Computed values

Within PET-OMat-S (machine-learned potential), Co6ZrP4 (#187) ((10-10) in-plane biaxial strain of +1.2%) is found to have a volume per atom of 12 Å3/atom. Within AM05, MnCrW2 (#225) is found to have a near-Fermi-level density of states (DOS, window half-width ≈ 0.2 eV) of 0.842 states/eV per atom, an average electron speed at the Fermi level of 3.223 10⁵ m/s, a shear modulus (VRH average) of 130.3 GPa, a Young's modulus E in the Hill approximation of 343.2 GPa, an elastic stiffness constant C11 of 499.6 GPa and an elastic stiffness constant C12 of 219.1 GPa.